Calculations on the (010) surface of Cs3TlW2S8 (Pc) (against: water) with HSE06, as a correction to r²SCAN+rVV10 yield a HSE06 ionization potential of 6.11 eV and an electron affinity χ calculated with HSE06 of 3.22 eV.
Calculations on the (201) surface of LaRhO3 (Pnma) with HSE06, as a correction to r²SCAN+rVV10 (remark: about 0.4 eV less on a face of like energy) yield a HSE06 ionization potential of 4.68 eV and an electron affinity χ calculated with HSE06 of 2.53 eV.
Calculations on a NiMn₃O₈·4H₂O(001) slab (P-1, No. 2) with HSE06, as a correction to r²SCAN+rVV10 yield a HSE06 ionization potential of 8.86 eV and a HSE06 electron affinity of the most stable surface of 6.52 eV.
With HSE06, as a correction to r²SCAN+rVV10, we obtain for an AuZnF₇(001) slab (Pmma, No. 51) a HSE06 ionization potential of 11.17 eV and a HSE06 electron affinity of the most stable surface of 8.04 eV.